Calculated properties

Compound & Space group & Case & Functional & Result \\
\hline
Ag4 Cd4 Cu1 In8 Li3 S20 & #82 & - & DD-r2SCANH with spin-orbit coupling & DD-r2SCANH minimum direct gap minus fundamental gap 0.00 eV \\
Al1 Hf1 Si1(010) & #63 & - & DFT (r2SCAN) & vacuum work function 4.06 eV \\
HfTiRu2 & P4/mmm & - & DFT (r2SCAN) & theoretical density 11.34 g/cc; energy relative to competing phases 40 meV/atom; cohesive energy 6.72 eV per atom; density of states at the Fermi level 0.21 per eV per atom \\
Cd1 Mg1 P2 Sr1(111) & #12 & - & DFT-PBEsol & surface energy per unit area 0.56 J/m^2 \\
C2 Re3 Tc1 & #26 & - & DFT (r2SCAN) & formation energy -0.09 eV per atom \\
O8 Pa3 Tl1(0001) & #166 & - & DFT-PBEsol & ionisation energy 5.73 eV \\
LiAg24Ca7F48 & Cmm2 & - & DFT (r2SCAN) & theoretical density 5.01 g/cc; energy relative to competing phases 68 meV/atom; cohesive energy 3.61 eV per atom \\
MgSn(BO3)2 & R-3 & (10-14) surface & DFT (r2SCAN) & ionisation energy 7.14 eV \\
LiAl5Sb4Te2 & C2 & - & DFT (r2SCAN) & magnetic moment 0.00 μB/atom \\
As23 Mo1 Se24 Te12 & #6 & - & vdW-DF-cx & theoretical density 5.89 g/cc; energy relative to competing phases 35 meV/atom; density of states at the Fermi level 0.02 per eV per atom \\
BiTh2TaO8 & I-42m & - & DFT (r2SCAN) & bulk modulus B 132 GPa \\
Po2 Th1 & #164 & - & r2SCAN+U+rVV10 & computed band-gap energy 1.33 eV \\
O3 Sn1 Zr1 & #148 & - & G0W0 with spin-orbit coupling & computed band-gap energy 3.91 eV \\
As1 Pd1 Te2 Ti2 & #166 & - & DFT (r2SCAN) & mean atomic volume 20.4 Å3/atom \\
Zr24O7N20 & P-31m & (0001) surface & DFT (r2SCAN) & vacuum work function 4.40 eV \\
Cu1 K1 Li1 O4 P1 & #18 & - & hybrid DFT (HSE06) & computed direct band gap 4.29 eV; theoretical density 3.38 g/cc; energy relative to competing phases 88 meV/atom \\
Ga2O3 & Pnma & face: (2 1 0) & DFT (r2SCAN) & mean specific surface energy of the Wulff polyhedron 0.93 J/m^2; Wulff area fraction of the main facet family 49 %; flatness of the equilibrium crystal shape 1.66; elongation of the equilibrium crystal habit 1.07; sphericity of the equilibrium crystal shape 0.79; energy of formation for a particle 5 nanometres in size -1.993 eV per atom \\
Sr11CaSi4Se10 & P21/m & - & hybrid DFT (HSE06) & computed band-gap energy 1.57 eV \\
Al8 F48 In1 K8 Na7 Rb8 & #225 & - & DFT (r2SCAN) & theoretical density 3.54 g/cc; energy relative to competing phases 15 meV/atom; cohesive energy 4.59 eV per atom \\
C2 N3 Ta1 Ti4 & #71 & - & DFT (r2SCAN) & mean atomic volume 10.0 Å3/atom \\
KTaB2O6 & Pmn21 & - & DFT (r2SCAN) & magnetic moment 0.00 μB/atom \\
O11 Pb9 Ti1 & #75 & - & r2SCAN+rVV10 & computed band-gap energy 1.98 eV \\
Ir2 Nb3 Pt6 W1 & #38 & - & DFT (r2SCAN) & mean atomic volume 15.5 Å3/atom \\
K1 N12 Na1 Sr4 Ta2 Ti4 & #129 & - & hybrid DFT (HSE06) & computed band-gap energy 1.34 eV \\